Computed values

| Formula | Symmetry | Case | Theory | Remark | Result |
|---|---|---|---|---|---|
| GaPd2RhSc4 (10-10) | R-3m, #166 | film 5.3 angstroms in thickness | HISS | - | electron work function 3.34 eV |
| CuP4 (010) | P2_1/c, #14 | film 4.8 angstroms in thickness | HISS | - | computed bandgap energy 0.00 eV |
| La2TiIr4Ge3 | P-4m2 | neutral Ir vacancy (site 2 of 3), 30-atom cell, from the pure elements | SCAN+rVV10 | doubtful: it includes the strain energy of another functional's geometry | defect formation energy 1.94 eV |
| InHg2CuSe4 (010) | Cm, #8 | film 6.3 angstroms in thickness | r2SCAN meta-GGA | - | computed smallest valence-to-conduction band gap at the same k-point 0.892 eV |
| CsCl-type InLa | Pm-3m, #221 | neutral La antisite on the In site, periodic cell with 32 atoms | HSE06 hybrid DFT | - | DOS within ~0.4 eV of EF 0.562 states/eV per atom |
| Cd4MgO5 (100) | I-4, #82 | film 15.7 angstroms in thickness | HSE03 | - | ionisation energy 6.18 eV |
| ZnSn2 | Fm-3m | Li substituting for Zn, 1 in 8 | r2SCAN+SOC | doubtful | ΔE_sub -0.82 eV |
| Rh3GeBi2 | Cm | Cd substituting for Bi, 1 in 12 | r2SCAN+SOC | doubtful: it includes the strain energy of another functional's geometry | ΔE_sub 0.31 eV |
| CoRh3 | P6_3/mmc, #194 | Au atom occupying a Rh lattice site, 1 in every 18 substituted | r2SCAN meta-GGA | doubtful: two programs disagree under PBEsol | ΔE_sub 0.65 eV |
| AlZn2BaGe | I4mm, #107 | - | r2SCAN meta-GGA | - | cell parameter a 4.499 angstrom; c 10.87 angstrom; ρ 5.552 g cm⁻³; mean nearest-neighbour distance 2.792 angstrom; minimum atomic pair distance r_min 2.631 angstrom |
| Al3AuLa3Si2 | P-62m, #189 | - | DFT (PBEsol) | - | V/N 22.0 Å3/atom |
| Al6CuPt | Pmmm, #47 | neutral missing Cu atom, relative to the pure elements, supercell of 32 atoms | HSE06 hybrid DFT | doubtful: it includes the strain energy of another functional's geometry | defect formation energy 0.70 eV |
| Sb6S4Te5 | C2/m, #12 | two-dimensional structure, 1-layer slab | HSE06+D3 | - | conduction band minimum below the vacuum level 4.56 eV |
| La2SrBa3O6 | C2, #5 | - | TM | doubtful: it includes the strain energy of another functional's geometry | mixing enthalpy with respect to Immm Ba2LaO3 and Immm Sr2LaO3 5.710 meV per atom |
| GaZnCu2Y4 | R-3m, #166 | Sn atom occupying a Ga lattice site, 1 in every 4 substituted | HSE06 hybrid DFT | - | DOS within ~0.4 eV of EF 0.537 states/eV per atom |
| Nb2AuC | R-3m | neutral Au vacancy, 28-atom cell | DFT (PBEsol) | - | DOS within ~0.4 eV of EF 0.535 states/eV per atom |